Calculated properties

With r²SCAN with half a core hole, we obtain for an O atom (neighbours Zn at 1.86 Å (which has 4 O), In at 2.06 Å (6 O), In at 2.09 Å (6 O)) in amorphous InGaZnO4 (cooled at 3 K/ps) (defect-free, quenched sample 1, 1 eV broadening, energy scale calibrated to ZnO's measured peak) (remark: not checked against measurements; a learned potential made the glass) a X-ray absorption cross-section σ at O K-edge peak 1 of 4 of 1.13 Mb, a maximum cross-section σ_max of O K-edge absorption peak 2 of 4 of 0.75 Mb, a σ_peak (O K-edge XAS, peak 3 of 4) of 0.69 Mb and an O K-edge NEXAFS peak height (absolute cross section, 4th of 4 peaks) of 0.62 Mb.